Simulation summary

Compound	System	Theory	Remark	Lowest segregation energy E_seg,min with respect to the most stable solute site in bulk Rh (negative if bound) [eV]
tin at a Σ7 (321)[-111] symmetrical tilt grain boundary in face-centered cubic rhodium	1.23 solute atoms per nm²	PBEsol	the same calculation in r2SCAN missed its lab check	-0.36